{"compound": "fluorite CeO₂", "system": "Mo at an interstitial site", "method": "r2SCAN with HSE06 band edges", "remark": "a lower state may be missing; an unsure finite-size correction; such peaks were too low in GaN", "emission peak if radiative (electron capture at charge +4) [eV]": 1.61}
{"compound": "wurtzite ZnO", "space_group": "P63mc", "system": "Ga on Zn's site, charge +1, no free-carrier scattering, 1e20 defects/cm³", "method": "PBEsol (partly with r2SCAN force constants) + T-matrix and Boltzmann transport", "remark": "the same calculation in r2SCAN missed its lab check on dopants that give free carriers", "mean phonon-defect scattering rate from the mass change alone (1.5 THz) [ns⁻¹]": 0.0049, "mean phonon-defect scattering rate from the mass change alone (2 THz) [ns⁻¹]": 0.019, "mean phonon-defect scattering rate from the mass change alone (3 THz) [ns⁻¹]": 0.27, "mean phonon-defect scattering rate from the mass change alone (4 THz) [ns⁻¹]": 0.32}
{"compound": "cubic HfN", "space_group": "Fm3̄m, No. 225", "system": "tungsten atoms randomly occupying hafnium lattice sites, 2.9 per 100 lattice sites, or 6% of the Hf sites, atoms at rest, averaged over directions", "method": "PBEsol + Kubo-Greenwood", "remark": "not checked against measurements", "residual resistivity [μΩ cm]": 21.2, "residual resistivity per defect concentration [μΩ cm per % of sites]": 7.3}
{"compound": "monoclinic ZrO₂", "system": "F at an interstitial site", "method": "HSE06", "remark": "a lower state may be missing; this method missed its lab check", "lowest stable charge [e]": -1}